DFT results

At the DD-RSH-CAM level, As on S's site in zinc-blende CdS (space group F-43m) (remark: this method missed its lab check on levels) shows a ZPL energy for electron capture by the 0 charge state of 1.30 eV, a d_FC (electron capture, initial charge state 0) of 0.50 eV, a ⟨ħω⟩ (e⁻ capture, initial q = 0) of 23 meV, a Huang–Rhys factor (lower bound) for electron capture in the 0 charge state of 22.1, a classical barrier for nonradiative electron capture in the 0 charge state of 0.32 eV and a free-to-bound emission peak (radiative electron capture, initial q = 0) of 0.80 eV.